According to r²SCAN, InGaNSb [P3m1] has a V/N of 20.8 Å³/atom.